DFT results

Zn2OSe (No. 122), (110) facet, 5.4 Å thick layer by HSE06 -> electron affinity χ 3.75 eV
AgNaN2O4 (No. 43), (010) facet, 8.3 Å thick layer by PBEsol -> electron affinity χ 4.14 eV
BaSeS (Cmcm), sheet, 3 layers by rVV10 -> electron affinity χ 3.82 eV
cesium cerium chloride (Cs2CeCl6) (No. 225), (111) facet, 18.3 Å thick layer by PBEsol -> electron affinity χ 5.16 eV
magnesium cadmium zinc telluride (MgCdZn3Te5) (No. 160), (11-20) facet, 8.8 Å thick layer by AM05 -> electron affinity χ 3.30 eV
InNbO3, sheet by MS0 -> electron affinity χ 3.07 eV
magnesium zinc oxide (MgZn3O4) (No. 139), (100) facet, 4.3 Å thick layer by HISS -> electron affinity χ 2.68 eV
sodium lithium silver iodide (NaLi2AgI4) (No. 121), (100) facet, 6.6 Å thick layer by HSE06 -> electron affinity χ 2.98 eV